DFT results

| compound | space group | method | E_f [eV per atom] | measured |
|---|---|---|---|---|
| Ta₃Ni₅ | #123 | GGA-PBE | -0.3 | - |
| Rb2CaPbBr6 | P4/m | r2SCAN+rVV10 | -1.8 | - |
| SrZrF₆ | #225 | r²SCAN | -4.1 | - |
| As₂Te₃ | #1 | rev-vdW-DF2 | 0.0 | As2Te3 (monoclinic, C2/m): formation enthalpy = -37.7 kJ/mol, or -0.0781 eV/atom (298.15 K) |
| Hf₂Co₉Si₈ | #191 | r²SCAN | -0.5 | - |
| bracewellite (CrO(OH)) | - | GGA-PBE | -1.6 | Cr2O3(H2O) (phase not stated): formation enthalpy = -360 kcal/mol, or -1.95 eV/atom (298 K) |
| RaCoO₃ | #194 | r2SCAN+U | -1.9 | - |
| LaMgCu | #189 | r²SCAN | -0.2 | - |